Simulation summary

| compound | space group | case | theory | remark | density of states within about 0.2 eV of the Fermi level [states/eV per atom] |
|---|---|---|---|---|---|
| ordered Hf0.75Zr0.25Se0.25Te1.75 | #8 | two-dimensional structure, 1 ML | vdW-DF | - | 0.189 |
| Nb5WMo4 | P4/mmm | - | DFT-HSE06 | doubtful | 0.575 |